First-principles data

ordered BeCd0.25Zn0.75S2 (P3m1) / PET-MAD-S 1.6 (machine-learned potential) (remark: without LO-TO splitting) / highest-frequency Γ mode without LO–TO splitting 659 cm⁻¹
MgLaPtAu (R3m) / LDA (remark: doubtful: it includes the strain energy of another functional's geometry) / formation energy -0.83 eV/atom
Ta2CuAs4 (P-4m2) / HSE / calculated bandgap 0.00 eV
CsRbZnTe (F-43m) / r²SCAN+D3(BJ)-ATM / calculated bandgap 2.05 eV
Mg4MnSe2Te3 (Imm2) / r²SCAN (remark: not the ground state) / formation energy -1.11 eV/atom
MgCd3Zn2Se6 (P3m1), (11-20) biaxial strain, ε = +0.8% / PBEsol+D3 / calculated direct band gap 0.647 eV
MgHgZnSe3 (P3m1), (11-20) biaxial strain, ε = -3% / Hartree-Fock / total energy per atom referenced to zero strain 15.29 meV atom⁻¹ / avg. in-plane stress (+ = tension) -2.910 GPa
soda niter (NaNO3) / LDA (remark: doubtful: it includes the strain energy of another functional's geometry) / formation energy -1.27 eV/atom [lab value: formation enthalpy -467.9 kJ/mol, or -0.9699 eV/atom (298 K)]
ordered Ba0.5Sr0.5Mg2Ag3 (P6/mmm), (10-10) biaxial strain, ε = +4.5% / GGA-PBEsol (remark: doubtful) / total energy per atom referenced to zero strain 26.16 meV atom⁻¹
Ti2MoPd (P4/mmm) / vdW-DF3-opt1 / near-Fermi-level density of states (DOS, window half-width ≈ 0.2 eV) 0.670 states/eV per atom / Fermi-surface average of v_F 3.205 10⁵ m/s
ordered PbGe0.4Si0.6 (R3m) / HSE / calculated bandgap 0.00 eV
Sc2MnIr2Sn (P-3m1) / HSE / formation energy -0.78 eV/atom